Calculated properties

crystal & space group & system & functional & remark & result \\
\hline
CH3 on Al/Ir-terminated IrAl(110) at an initial Al adatom coverage of 3.9 × 10¹⁴ cm⁻² & - & supercell area of 1.02 nm² & rev-vdW-DF2 & - & net QTAIM charge on the adsorbate -0.72 e; change in surface work function after adsorption 0.00 eV; highest harmonic wavenumber of the adsorbate 3014 cm^-1 \\
gaseous InH3(py) & - & name: trihydrido(pyridine)indium & binary-encounter-Bethe (BEB) theory on G0W0 levels//ωB97X-D3(BJ) & not checked against measurements & Maxwellian EII rate coefficient at kT_e = 2 eV 6.2e-16 m³/s; Maxwellian EII rate coefficient at kT_e = 3 eV 4.6e-15 m³/s; Maxwellian EII rate coefficient at kT_e = 5 eV 2.7e-14 m³/s; Maxwellian EII rate coefficient at kT_e = 10 eV 1.3e-13 m³/s \\
lone Pb ad-atom directly on GaN(10-10), with no layer in between & - & - & DFT-PBEsol & the same calculation in r2SCAN+rVV10 missed its lab check on barriers; assumes that the spin changes freely along the path & activation energy for adatom hopping along the easiest direction 0.346 eV; hopping barrier in the direction with the second-lowest diffusion barrier 1.255 eV \\
NbSi2 & P6222 & Mo migration by the vacancy mechanism, on Nb's site, paired with a vacancy of Nb, rich limits set by the pure elements or spontaneous vacancies, ignoring other compounds & RPBE on r2SCAN geometries & the same calculation in r2SCAN missed its lab check; an upper bound; diffusion in real samples may be far faster & activation energy of diffusion with equilibrium vacancies, Nb-rich 8.29 eV; activation energy of diffusion with equilibrium vacancies, Si-rich 6.71 eV \\